DFT results

r²SCAN predicts that Ti2NbBi (P4/mmm) has a Fermi speed of 3.83 10⁵ m/s, a ħω_p,a of 3.44 eV, a plasma frequency along the b axis of 3.44 eV and a plasma frequency for light polarized along c of 4.60 eV.